Computed values

- Nb2SnMoS8, two-dimensional crystal, +3.2% uniaxial strain along the shortest lattice vector: GFN1-xTB (tight binding) electronic DOS in a window of about ±0.2 eV centered on the Fermi energy 0.586 states/eV per atom, ΔE vs. the undeformed cell 5.061 meV/atom, uniaxial stress (tension positive) 1.644 N/m
- TiTa2NbC4 (space group P2/m), +1.6% uniaxial strain along [010]: DFT-LDA electronic DOS in a window of about ±0.2 eV centered on the Fermi energy 0.338 states/eV per atom
- Pt (space group Fm-3m): WC electronic DOS in a window of about ±0.2 eV centered on the Fermi energy 1.900 states/eV per atom, Fermi-surface average of vF 4.103 10⁵ m/s
- Ga3N2Sb (space group P3m1): DFT-LDA (remark: doubtful: the k-mesh, or the interpolation on it, may be too coarse) electronic DOS in a window of about ±0.2 eV centered on the Fermi energy 0.181 states/eV per atom